r2SCAN+rVV10 predicts that Hf0.5Zr0.5O2 in the tetragonal P42/nmc structure with La replacing 12.5% of the cations, charge-balanced by vacancies on 3.12% of the O sites (clamped to the polar phase's (001) plane at -2% biaxial strain, in its own lowest orientation, one quasi-random Hf14Zr14La4O62 cell) (remark: the tetragonal cell is distorted, and is tetragonal only on average) has a mean Born charge of lanthanum of 4.24 e, a mean Born charge of hafnium of 5.23 e, a mean Born charge of zirconium of 5.39 e and a mean Born charge of oxygen of -2.67 e.
r2SCAN+rVV10 predicts that Hf0.5Zr0.5O2 in the tetragonal P42/nmc structure with La replacing 6.25% of the cations, charge-balanced by vacancies on 1.56% of the O sites (clamped to the polar phase's (111) plane at -2% biaxial strain, in its own lowest orientation, one quasi-random Hf15Zr15La2O63 cell) (remark: the tetragonal cell is distorted, and is tetragonal only on average) has a mean Born charge of lanthanum of 4.24 e, a mean Born charge of hafnium of 5.19 e, a mean Born charge of zirconium of 5.30 e and a mean Born charge of oxygen of -2.63 e.